First-principles data

beryllium phosphate (Be3(PO4)2) (space group C2/c) was studied in HSE06 hybrid DFT, where its theoretical minimum direct band gap equals 8.71 eV, its theoretical density equals 2.85 g/cm^3 and its energy relative to competing phases equals -51 meV/atom.

C on the N site in VAl2LiN4 (space group I-42m) was studied in r2SCAN, against HSE06's band edges, where its depth of the donor charge transition level from the CBM equals 2.77 eV, its acceptor transition level relative to the valence band maximum equals 1.95 eV, its deepest defect transition level, from the nearer of the VBM and CBM equals 1.64 eV and its classical capture barrier equals 0.92 eV.

Within a learned potential, in random cells that it relaxed and DFT didn't, AlW4 (space group I4/m) is found to have an ordering energy from a machine-learning potential, with cells relaxed by the potential rather than by DFT of 26 meV/atom.

Within r2SCAN+rVV10, TcIn30MgSe40S8 (space group P1) (remark: the magnetic order is undecided) is found to have a site magnetic moment (max.) of 1.97 μ_B, a saturation magnetic polarisation J_s of 0.02 T and a ferromagnetic stabilization energy relative to the lowest competing magnetic order of 0.0 meV per magnetic atom.

Within r2SCAN (on a learned potential's structures, which DFT didn't relax again where its forces were small, with any size correction from that potential's own relaxations), Sb2SiO5 (space group C2/c) (ion: O, by: vacancy, directions: 1) is found to have a diffusion barrier of oxygen vacancies along the easiest route of 1.33 eV.

In2Hf4C3 (space group P-3m1) was studied in r2SCAN meta-GGA, where its E_f equals -0.8 eV atom⁻¹.

Within r2SCAN meta-GGA, Al4ZnP2Se4 (space group C222) is found to have a cell volume per atom of 23 Å^3/atom.

Sc15Rb7S18 (space group R-3) was studied in r2SCAN+rVV10, where its magnetic moment per atom equals 0.0 μB/atom.